Computed values

HfSiO4 in I41/amd, vanadium (V, which isn't a vacancy) on Si's site; r2SCAN with HSE06 band edges (remark: such peaks were too low in GaN; this method missed its lab check on levels); emission peak if radiative (electron capture at charge +1) 2.61 eV
BiSbTe3 in P2/m, No. 10, substitutional Re impurity at the Bi site, ordered alloy; r2SCAN+rVV10 with HSE06 band edges (remark: an unsure finite-size correction; a charge may not be stable; such peaks were too low in GaN; this method missed its lab check on levels); emission peak if radiative (hole capture at charge 0) 0.36 eV
ordered Hf0.5Zr0.5O2 in P-1, No. 2, substitutional Ca impurity at the Zr site, ordered alloy; r2SCAN with HSE06 band edges + a polaron self-interaction correction (remark: a charge may not be stable; such peaks were too low in GaN); emission peak if radiative (electron capture at charge -1) 3.05 eV
ordered Mg0.25Zn0.75Se in P-43m, No. 215, substitutional C impurity at the Zn site, ordered alloy; r2SCAN with HSE06 band edges (remark: such peaks were too low in GaN); emission peak if radiative (hole capture at charge 0) 0.81 eV
ordered Mg0.75Cd0.25Te in P-43m, No. 215, P interstitial, ordered alloy; r2SCAN+rVV10 with HSE06 band edges + a polaron self-interaction correction (remark: a lower state may be missing; a charge may not be stable; such peaks were too low in GaN); emission peak if radiative (electron capture at charge 0) 0.90 eV
ScAl7N8 in Cm, Pt on Al's site, an ordered alloy, on the 2a site with 4 N neighbours at a mean 1.91 Å; r2SCAN with HSE06 band edges (remark: such peaks were too low in GaN); emission peak if radiative (hole capture at charge -1) 1.87 eV
wurtzite BeO, substitutional Nb impurity at the Be site; r2SCAN with HSE06 band edges (remark: an unsure finite-size correction; such peaks were too low in GaN); emission peak if radiative (electron capture at charge +2) 4.53 eV
ordered Mg0.5Zn0.5Se in P-4m2, No. 115, substitutional Pb impurity at the Zn site, ordered alloy; r2SCAN+rVV10 with HSE06 band edges (remark: such peaks were too low in GaN); emission peak if radiative (electron capture at charge +1) 1.58 eV
Al7BN8 in Cm, Ni on B's site, an ordered alloy; r2SCAN with HSE06 band edges (remark: such peaks were too low in GaN; this method missed its lab check on levels); emission peak if radiative (electron capture at charge 0) 2.38 eV
ordered In0.5Al0.5P in P-4m2, No. 115, Pt interstitial; r2SCAN with HSE06 band edges (remark: a lower state may be missing; such peaks were too low in GaN); emission peak if radiative (electron capture at charge +1) 1.36 eV
cubic Dy2O3, substitutional Pb impurity at the Dy site, 8a site, CN = 6 (O), d_avg = 2.28 Å; r2SCAN with HSE06 band edges (remark: such peaks were too low in GaN; this method missed its lab check on levels); emission peak if radiative (electron capture at charge +1) 1.49 eV